Simulation summary

compound & theory & valence band discontinuity ΔEv (positive if higher in the film) [eV] & conduction band discontinuity ΔEc (positive if higher in the film) [eV] \\
\hline
Cm AlGa3N4(010) [wurtzite (11-20)] on Cm InGa3N4(010) [wurtzite (11-20)] & r2SCAN+rVV10 with HSE06 band edges & -0.487 & 1.06 \\
NiSi3P4(102) (I-42m)/MgNb2O6(010) (Pbcn) heterointerface & r2SCAN+rVV10 with HSE06 band edges & 4.01 & -0.255 \\